Task: estimate the ωB97M-V//ωB97X-D3(BJ) result for the gas-phase conversion of RuOF4 to RuO(SiH3)F3 via silylation by Si2H6 with release of SiH3F (remark: not checked against measurements; a species has a lower, rearranged form).
Answer: ΔrH(298 K) -245.6 kJ mol⁻¹, Gibbs free energy of reaction at 100 °C and 1 bar -251.9 kJ mol⁻¹, Gibbs free energy of reaction at 200 °C and 1 bar -253.3 kJ mol⁻¹, Gibbs free energy of reaction at 300 °C and 1 bar -254.6 kJ mol⁻¹ and Gibbs free energy of reaction at 400 °C and 1 bar -255.8 kJ mol⁻¹

Q: What does rev-vdW-DF2//r2SCAN+rVV10 give for the reaction O-H* + Ru(EtCp)2 → O-Ru(EtCp)* + EtCpH (Ru(EtCp)2 = bis(ethylcyclopentadienyl)ruthenium) at a full inhibitor layer of bis(dimethylamino)dimethylsilane (bound by SiMe2(NMe2)2 + H* → SiC4H12N* + C2H7N; 2.0 per nm²), less one molecule per cell, on β-Si3N4(0001) with 6.0 OH and 6.0 NH per nm² (1.50 nm² cell) (remark: not checked against measurements; from a constrained structure, not a true saddle; the slab has a lower form)?
A: The saddle-point energy relative to the isolated reactants is 0.25 eV, the Ea from the adsorbed state is 1.30 eV and the change in transition-state energy on inhibition, inhibited minus uninhibited, most favourable site on each surface is -0.60 eV.

Q: What does r2SCAN ΔSCF on r2SCAN+rVV10 geometries give for a C atom (bonded to 3 H and C) of intact adsorbed EtOH on bare α-Al2O3(0001) (coverage 0.73 per nm²) (remark: not checked against measurements)?
A: The core-level C 1s binding-energy shift (relative to C bonded to 3 H and C in gaseous EtOH) is -0.21 eV, the initial-state part of the C 1s shift (relative to C bonded to 3 H and C in gaseous EtOH) is 0.73 eV and the final-state (screening) part of the C 1s shift (relative to C bonded to 3 H and C in gaseous EtOH) is -0.94 eV.

Task: estimate the ωB97M-V without VV10//ωB97X-D3(BJ) result for gaseous Cu(allyl)2 (name: bis(allyl)copper).
Answer: μ_tot 0.48 D